At the r²SCAN+rVV10 level, the (11-1) surface of Rb3BP2 in C2/c (ending in Rb over P, from the bulk band edges) shows an electron affinity of 0.93 eV.